First-principles data

With RPBE, we obtain for hcp Ru (213̄1) twin boundary, Cu segregant (areal solute density 1/0.93 nm⁻²) (remark: only its sign in r2SCAN was checked against measurements) a Rice-Wang strengthening energy per solute atom (positive = strengthening, negative = embrittling), solute in its most stable site on either fracture surface of -0.84 eV.
Calculations on substitutional W on the Cu sublattice at the Σ5 (310)/[001] STGB in θ-CuAl₂ (areal solute density 1/0.91 nm⁻²) with GGA-PBEsol (remark: not checked against measurements) yield a Rice-Wang strengthening energy per solute atom (positive = strengthening, negative = embrittling), solute in its most stable site on either fracture surface of 0.08 eV.
Calculations on C on a Si site at the Σ5 (310)[001] symmetric tilt grain boundary of CaF2-type CoSi₂ (areal solute density 1/0.89 nm⁻²) with RPBE (remark: not checked against measurements; the host has moments that may be an artifact; the fracture surfaces are metastable) yield a free-surface minus interface segregation energy per solute atom (Rice-Wang, negative = embrittling), with the solute at its as-cleaved surface site of -0.06 eV.
Calculations on Ru solute at the Σ5(210)[001] STGB in fcc Cu (areal solute density 1/0.86 nm⁻²) with RPBE (remark: only its sign in r2SCAN was checked against measurements) yield a Rice-Wang strengthening energy per solute atom (positive = strengthening, negative = embrittling), solute in its most stable site on either fracture surface of -0.13 eV.
Calculations on P substitution for Si at the (101) TB in MnP-type NiSi (areal solute density 1/1.01 nm⁻²) with GGA-PBEsol (remark: not checked against measurements; the fracture surfaces are metastable) yield a Rice-Wang strengthening energy per solute atom (positive = strengthening, negative = embrittling), solute in its most stable site on either fracture surface of -0.76 eV.
Calculations on Mn on the Al sublattice at the Σ5 (310)[001] symmetric tilt GB of Cu3Au-type Al₃Sc (areal solute density 1/1.06 nm⁻²) with GGA-PBEsol (remark: not checked against measurements) yield a Rice-Wang strengthening energy per solute atom (positive = strengthening, negative = embrittling), solute in its most stable site on either fracture surface of 0.82 eV.
Calculations on Cl substituting for Si at the coincidence interface of Si-terminated CoSi2(111) with two sheets of graphene (one solute atom in 1.10 nm², cells matched 3:7 at the surfaces, in-plane twist 10.9°, graphene strains 0.1% and 0.1%) with RPBE+D4 (remark: the same calculation in r2SCAN missed its lab check; an idealized interface, with no sites tried inside the graphene) yield an effect of solute on work of separation, per solute atom, Rice-Wang (positive = cohesion-enhancing, negative = embrittling), CoSi₂-side fracture surface carrying the solute of -0.18 eV.
Calculations on S solute at the Σ5(210)[001] STGB in fcc Ir (areal solute density 1/0.83 nm⁻²) with r²SCAN (remark: only its sign was checked against measurements; the fracture surfaces are metastable) yield a free-surface minus interface segregation energy per solute atom (Rice-Wang, negative = embrittling), with the solute at its as-cleaved surface site of -2.70 eV and a change in work of separation per unit area (solute left in its as-cleaved position) of -0.52 J/m^2.
Calculations on Mn at the coincidence interface of Mo(110) with β-Si3N4(0001) (one solute atom per 1.05 nm², matched at 15:2 surface cells, rotated by 19.5°, Si3N4 strained by 3.6% and 1.5%) with r²SCAN (remark: this method missed its lab check; an idealized interface, with no sites tried inside the Si3N4; the fracture surfaces are metastable; includes a transfer of charge that parted faces wouldn't have) yield an effect of solute on work of separation, per solute atom, Rice-Wang (positive = cohesion-enhancing, negative = embrittling), Si₃N₄-side fracture surface carrying the solute of -0.93 eV and a shift in the work of separation per unit interface area due to segregation, for cleavage leaving the solute on Si₃N₄ of -0.14 J/m^2.
Calculations on B at the Σ3 (112)[1-10] symmetric tilt grain boundary in bcc W (one solute atom per 0.74 nm²) with r²SCAN (remark: only its sign was checked against measurements) yield a Rice-Wang strengthening energy per solute atom (positive = strengthening, negative = embrittling), solute in its most stable site on either fracture surface of -1.09 eV and a ΔW_sep (solute at its lowest-energy fracture-surface site) of -0.24 J/m^2.
Calculations on palladium solute at the Σ5 (210)[001] coincidence-site-lattice symmetric tilt boundary in bcc molybdenum (areal solute density 1/0.89 nm⁻²) with r²SCAN (remark: only its sign was checked against measurements) yield a free-surface minus interface segregation energy per solute atom (Rice-Wang, negative = embrittling), with the solute at its as-cleaved surface site of -0.17 eV and a change in work of separation per unit area (solute left in its as-cleaved position) of -0.03 J/m^2.
With GGA-PBEsol, we obtain for RuAl (CsCl prototype), Σ5 (210)[001] symmetric tilt grain boundary, interstitial B (areal solute density 1/1.19 nm⁻²) (remark: not checked against measurements) a Rice-Wang strengthening energy per solute atom (positive = strengthening, negative = embrittling), solute in its most stable site on either fracture surface of -0.10 eV.